Computed values

At the PBE+D3(BJ) level, Nb2W2Se7Te (space group Cm, No. 8) (-1.5% (100) biaxial strain) (remark: doubtful) shows a DOS near EF (about ±0.4 eV) of 0.489 states/eV per atom.
According to DFT (LDA), FeNi2 (space group Fmmm, No. 69) has a DOS near EF (about ±0.4 eV) of 0.994 states/eV per atom, a spin polarisation in the vicinity of the Fermi level of -58.39 % and a highest spin moment of any atom of 2.784 Bohr magnetons.
At the PBE+D3(BJ) level, MoReS2Te2 (space group Pm, No. 6) (at p = 4 GPa) (remark: doubtful: the average over energy may be far from the value at the Fermi level itself, and can even change the other way) shows a DOS near EF (about ±0.4 eV) of 0.230 states/eV per atom.
At the DFT-PBEsol level, Ba4ScSbTa2O12 (space group P4/mmm, No. 123) ([110] axis strained uniaxially by +1%) shows a DOS near EF (about ±0.4 eV) of 0.128 states/eV per atom, a strain energy Es of 1.177 meV/atom and a σ_uniaxial (tensile > 0) of 2.574 GPa.
At the revTPSS level, Zr3WGe3Si5 (space group P2) (+4.5% shear strain between [010] and [100]) shows a DOS near EF (about ±0.4 eV) of 0.285 states/eV per atom.
At the DFT-PBEsol level, TiS (space group Pnma, No. 62) (in the TiSe lattice) shows a DOS near EF (about ±0.4 eV) of 0.685 states/eV per atom.
At the PW91 level, Cs4NbPtF12 (space group P-3m1, No. 164) shows a DOS near EF (about ±0.4 eV) of 0.337 states/eV per atom.
According to DFT-PBEsol, W3C (space group Pnma, No. 62) (-2.4% (010) biaxial strain, out-of-plane dimension fixed) has a DOS near EF (about ±0.4 eV) of 0.418 states/eV per atom, a strain energy Es of 41.76 meV/atom and an average in-plane stress (σxx + σyy)/2 (tensile > 0) of -22.66 GPa.
According to TPSS, SnSi5C4Ge2 (space group P3m1) has a DOS near EF (about ±0.4 eV) of 0.157 states/eV per atom.
According to DFT-r2SCAN, Al2B4N5Sb (space group P3m1, No. 156) (remark: doubtful: the k-mesh, or the interpolation on it, may be too coarse) has a DOS near EF (about ±0.4 eV) of 0.119 states/eV per atom.
At the DFT (LDA) level, Nb4RuAlC2 (space group P-3m1, No. 164) (shear strain of +2.25% between the [0001] and [11-20] directions) shows a DOS near EF (about ±0.4 eV) of 0.483 states/eV per atom, a strain energy Es of 2.068 meV/atom and a shear stress τ of 2.185 GPa.
According to AM05, Ti2PtNiSi2 (space group P2_1/m, No. 11) (shear strain of +3.38% between the [100] and [010] directions) (remark: doubtful: the average over energy may be far from the value at the Fermi level itself, and can even change the other way) has a DOS near EF (about ±0.4 eV) of 0.511 states/eV per atom.
At the DFT-PBE level, Mg2Pt2TlHgSi2 (space group P3m1, No. 156) (+2.4% (0001) biaxial strain) shows a DOS near EF (about ±0.4 eV) of 0.311 states/eV per atom and an average in-plane stress (σxx + σyy)/2 (tensile > 0) of 3.533 GPa.
According to DFT-PBE, Hf2Ti2AlN3 (space group P6_3/mmc, No. 194) (+2% (0001) biaxial strain, out-of-plane dimension fixed) has a DOS near EF (about ±0.4 eV) of 0.329 states/eV per atom, a strain energy Es of 13.49 meV/atom and an average in-plane stress (σxx + σyy)/2 (tensile > 0) of 8.268 GPa.
According to DFT-PBEsol, Ga6P2As3Sb (space group P3m1, No. 156) (in the In6P2As3Sb lattice) has a DOS near EF (about ±0.4 eV) of 0.408 states/eV per atom.
According to DFT-r2SCAN, ZrTiNb4N6 (space group C2, No. 5) (at p = 9 GPa) has a DOS near EF (about ±0.4 eV) of 0.349 states/eV per atom.